Crystal; Space group; Functional; Density of states N(E) averaged over approximately E_F ± 0.2 eV [states/eV per atom]; ⟨v_F⟩ [10⁵ m/s]; Elastic modulus C11 [GPa]; Elastic modulus C12 [GPa]; Elastic modulus C13 [GPa]; Elastic modulus C33 [GPa]
HgTiSe2; #160; PBEsol; 0.276; 3.914; 81.77; 25.70; 11.95; 32.11